First-principles data

- arsenic substituting for silicon at the (211) twin boundary in C11b WSi$_2$, on a Si site at a distance of 2.0 Å from the grain boundary plane, 1 solute atom per 0.85 nm² of boundary: DFT-r2SCAN (remark: not checked against measurements) segregation energy E$_{seg}$ (zero: solute substituting in bulk WSi$_2$, negative: bound) -0.01 eV